{"formula": "NiPdIn2", "sg": "P4/mmm, tetragonal", "case": "[001], [100] shear strain component = +2.25%", "xc": "PET-OMat-S (machine-learned potential)", "energy relative to the unstrained structure [meV per atom]": 1.357, "σ_shear [GPa]": 1.155}
{"formula": "Ge3C", "sg": "R-3m, rhombohedral", "case": "(0001) biaxial strain, ε = +1.6%", "xc": "MACE-MPA-0 (machine-learned potential)", "energy relative to the unstrained structure [meV per atom]": 3.148, "avg. in-plane stress (+ = tension) [GPa]": 1.854}
{"formula": "InWO4", "sg": "Cmmm, orthorhombic", "case": "(001) biaxial strain, ε = +1%", "xc": "HSE06", "energy relative to the unstrained structure [meV per atom]": 2.528, "avg. in-plane stress (+ = tension) [GPa]": 3.381}
{"formula": "MgCa2N2", "sg": "C2/m, monoclinic", "case": "under biaxial strain of +1% in the (001) plane, other dimensions fixed", "xc": "r2SCAN", "energy relative to the unstrained structure [meV per atom]": 1.905, "avg. in-plane stress (+ = tension) [GPa]": 1.716}